DFT results

formula & system & method & remark & nuclear quadrupole coupling constant C_Q of ¹⁷O [MHz] & electric field gradient asymmetry parameter \\
\hline
amorphous InGaZnO_x (In/Ga/Zn molar ratio 1/3/2) & O atom (bonded to 1 In, 1 Ga and 2 Zn; 3.92 Å from the defect) at an O vacancy holding two H (charge 0; as two H on metals; the missing O was bonded to 2 Ga and 2 Zn; nearest metals Zn at 1.9 Å, Ga at 2.0 Å, Ga at 2.1 Å, Zn at 2.4 Å and Zn at 3.4 Å) & r2SCAN meta-GGA & such values missed their lab check; a learned potential made the glass & 4.14 & 0.55 \\